| crystal | symmetry | functional | crystal density [g/cc] | decomposition energy ΔEd (compound minus competing phases) [meV atom⁻¹] | atomisation energy per atom [eV/atom] | DOS at the Fermi level [per eV per atom] |
|---|---|---|---|---|---|---|
| hexagonal Al3MnTh2 | P63/mmc | r2SCAN | 7.81 | 7 | 4.71 | 0.66 |
| MgPdC | P4/mmm | r2SCAN | 5.56 | 407 | 4.55 | 0.21 |